Simulation summary

Crystal; Case; Method; Remark; Adsorption energy before reaction (negative if bound) [eV]; Reaction energy (from the separated reactants to the separated products) [eV]; Reaction energy (from the separated reactants to the adsorbed products, before desorption) [eV]; Desorption energy of the gaseous product [eV]
amorphous SiO2 (4.1 F nm⁻²); ligand transfer F* + SnCl4 → Cl* + SnFCl3, which hands Cl to a top Si atom (originally bonded to 3 O and 1 F), A = 1.45 nm² per surface cell; rev-vdW-DF2//r²SCAN+rVV10; "not checked against measurements; one patch of a glass that a learned potential made; the surface is metastable, as it has a lower form"; -0.49; 0.85; 0.75; 0.11